Computed values

We ran PBEsol on θ-Al2Cu (space group No. 140) and found that its DOS within ~0.2 eV of E_F is 0.349 states/eV per atom. We ran PBE on a (001)-cut slab of InAs (≈14-Å-thick layer) and found that its DOS within ~0.2 eV of E_F is 0.643 states/eV per atom. When the (0001) face of Ni2In3 (space group No. 164) (5.3 Å thick film) is calculated with LDA, the DOS within ~0.2 eV of E_F is 0.628 states/eV per atom. We ran r2SCAN on LiFeAs (space group No. 129) and found that its DOS within ~0.2 eV of E_F is 0.491 states/eV per atom, its electron spin polarization in an energy window around E_F is 6.52 % and its largest local spin magnetic moment μ_spin is 2.274 μ_B. We ran PBEsol on RhNiAl2 (space group No. 123) and found that its DOS within ~0.2 eV of E_F is 0.419 states/eV per atom and its mean Fermi velocity ⟨v_F⟩ is 4.629 10⁵ m/s. When the (0001) surface of Nb3Te4 (space group P63/m) (7.3 Å film) is calculated with PBE, the DOS within ~0.2 eV of E_F is 0.704 states/eV per atom. We ran PBEsol on the (11-20) surface of FePdSi4 (space group R-3m) (5.6 Å film) and found that its DOS within ~0.2 eV of E_F is 0.428 states/eV per atom. We ran PBEsol on the (001) surface of In (space group I4/mmm) (11.2 Å film) (remark: doubtful) and found that its DOS within ~0.2 eV of E_F is 0.495 states/eV per atom. When TiCrP (space group No. 189) is calculated with PBE, the DOS within ~0.2 eV of E_F is 0.551 states/eV per atom. When the (1 1 0) face of B2 CoFe (9.9 Å thick film) is calculated with PBEsol, the DOS within ~0.2 eV of E_F is 0.650 states/eV per atom, the electron spin polarization in an energy window around E_F is -53.18 % and the largest local spin magnetic moment μ_spin is 2.839 μ_B. We ran PBEsol on the (10-10) face of Hf2CN (space group No. 164) (5.5 Å thick film) and found that its DOS within ~0.2 eV of E_F is 0.754 states/eV per atom. We ran optB86b-vdW+U on the (1 0 0) face of TiWO4 (space group No. 119) (7.8 Å thick film) and found that its DOS within ~0.2 eV of E_F is 0.147 states/eV per atom. When a sheet of TaMoSe4 (space group Pmmn) (1 layer) is calculated with LDA, the DOS within ~0.2 eV of E_F is 0.613 states/eV per atom. We ran r2SCAN on a 2D form of ZrSeTe (space group No. 156) (2-layer-thick film) and found that its DOS within ~0.2 eV of E_F is 0.181 states/eV per atom. We ran PBEsol on NiFe (space group No. 12) and found that its DOS within ~0.2 eV of E_F is 0.934 states/eV per atom, its mean Fermi velocity ⟨v_F⟩ is 2.651 10⁵ m/s, its electron spin polarization in an energy window around E_F is -55.29 % and its largest local spin magnetic moment μ_spin is 2.506 μ_B. Experimentally, Fe0.5Ni0.5 (alloy, Fm-3m) has an ordered moment of 2.6 μB (for Fe, neutron diffraction and magnetometry). We ran PBEsol on the (1 1 0) face of C11b MoGe2 (4.7 Å thick film) and found that its DOS within ~0.2 eV of E_F is 1.036 states/eV per atom.